r²SCAN+U+rVV10 run on MgCoBr4 (C2/m) finished: volume = 25.7 Å³/atom
r²SCAN run on TaCoRuIn (F-43m) finished: sizes of spin moments (with spin-orbit coupling, Co) = 1.49 μB, sizes of spin moments (with spin-orbit coupling, Ru) = 0.21 μB
r²SCAN run on La2RuGa (P21/m) finished: interband ε2 (3 eV) = 16, interband ε2 (5 eV) = 5.7
r²SCAN run on La2CuZn3 (Pmm2) finished: bulk modulus = 59 GPa
r²SCAN+rVV10 run on Si(NH2)2F2 (C2/m) finished: volume = 7.4 Å³/atom
r²SCAN run on PuMnBe2H8 (P-31m) finished: nearest neighbours (Mn–H) = 1.61 Å, nearest neighbours (Be–H) = 1.70 Å, nearest neighbours (Pu–H) = 2.33 Å
r²SCAN run on K2Ag2Au (Immm) finished: electrons per atom (filled shells, K 3p) = 6.0, band centre from the Fermi level (filled shells, K 3p) = -15.35 eV, electrons per atom (filled shells, Ag 4d) = 9.9, band centre from the Fermi level (filled shells, Ag 4d) = -4.63 eV, electrons per atom (filled shells, Au 5d) = 9.9, band centre from the Fermi level (filled shells, Au 5d) = -4.01 eV
r²SCAN shifted to the HSE06 gap run on Li4GdBiO6 (C2) finished: refractive index at long wavelengths = 1.96, electronic permittivity = 3.83, refractive index at 589 nm = 2.02, birefringence at long wavelengths = 0.058, birefringence at 589 nm = 0.064, Abbe number = 20